Calculated properties

| compound | symmetry | case | theory | remark | result |
|---|---|---|---|---|---|
| SiC | F-43m | S on C's site at the C core of the 90° Shockley partial, Burgers vector 1/6⟨112⟩, line along ⟨110⟩, glide plane (111), core structure: glide set, with the double-period reconstruction, one defect per 12.3 Å of line | HSE06 on r2SCAN geometries | the same calculation in r2SCAN missed its lab check in Si | dislocation binding energy of the defect with charge +2, positive if attractive 0.91 eV |
| Si | Fd-3m, #227 | Re dopant on the Si lattice site at the positive (interstitial) Frank partial, Burgers vector 1/3⟨111⟩, line along ⟨110⟩, fault plane (111), core structure: 5/7 ring, with every atom fourfold, one defect per 15.4 Å of line | dielectric-dependent r2SCAN hybrid on r2SCAN geometries | the same calculation in r2SCAN missed its lab check | dislocation binding energy of the defect with charge -1, positive if attractive 1.30 eV |